Calculated properties

We ran r2SCAN on a neutral Sc-site vacancy (VSc) in ordered Sc0.25Al0.75N (#8) (under scandium-rich conditions) and found that its defect formation energy is 9.7 eV.
We ran r²SCAN+rVV10 on a (102)-oriented ordered Mg0.5Cd0.5Te surface (#122) (top layer MgCdTe2, then MgCdTe2) and found that its tensile surface stress averaged over directions is 0.2 N/m.
We ran r²SCAN+rVV10 with HSE06 band edges on F on Se's site in Mg3Se2S (Cc) (site 4a at 0.38 0.25 0.63, in the growth that favours it most) and found that its formation energy with Fermi level at valence band top (charge +1) is -0.98 eV.
We ran r²SCAN+rVV10 with HSE06 band edges on As-site vanadium in stibioclaudetite (SbAsO3) (#14) (optimal growth conditions for forming the defect) and found that its formation energy with Fermi level in mid gap is 2.41 eV.